PET-MAD predicts that a CaY3Sb4S12(10-1) slab (space group Pm) has a machine learning force field (MLFF) energy of nondissociative H2O adsorption at MLFF-relaxed geometries of -1.02 eV.
PET-MAD predicts that a Pd7Tl(001) slab (space group P4/mmm) has a machine learning force field (MLFF) energy of nondissociative H2O adsorption at MLFF-relaxed geometries of -0.48 eV.
PET-MAD predicts that a Ni26Pt5AuGe29Si2B(011) slab (space group Pm) has a machine learning force field (MLFF) energy of nondissociative H2O adsorption at MLFF-relaxed geometries of -0.39 eV.